Computed values

[PET-OMat-S (machine-learned potential)] zinc-blende ZnSe [F-43m], +1% biaxial strain in the (111) plane: energy relative to the unstrained cell = 1.749 meV/atom, mean in-plane stress, positive in tension = 1.164 GPa